[DFT (r2SCAN)] BaNi2AsP (I4mm): interband ε2 at 0.5 eV = 44, interband ε2 at 0.75 eV = 21, interband ε2 at 1 eV = 11, interband ε2 at 1.25 eV = 7.1, interband ε2 at 1.5 eV = 8.1, interband ε2 at 2 eV = 6.7